Computed values

Cd6SSe5 in R3, No. 146; SevenNet-l3i5 (machine-learned potential); elastic constant C44: 12.16 GPa; Poisson's ratio (Hill): 0.365; longitudinal wave velocity of the polycrystalline aggregate: 3.537 km/s; transverse sound velocity vt of the polycrystalline aggregate: 1.632 km/s; Debye temperature from elastic constants: 177.6 K
Pt2Al3 in P6_3/mmc, No. 194; PET-OMat-S (machine-learned potential); atomic volume: 17.4 Å3/atom
Si3C2Ge in Imm2, No. 44; LAK; density of states N(E) averaged over approximately EF ± 0.2 eV: 0.119 states/eV per atom
CdZnO2 in Cm, No. 8, ε_biax = -0.75% in the (001) plane; DFT (PBE); atomic volume: 14.5 Å3/atom